Computed values

r2SCAN+D3(BJ)-ATM predicts that MgBi₂O₆ (#162) (remark: doubtful) has a hole effective mass (harmonic mean over directions) of 3.992 m_0.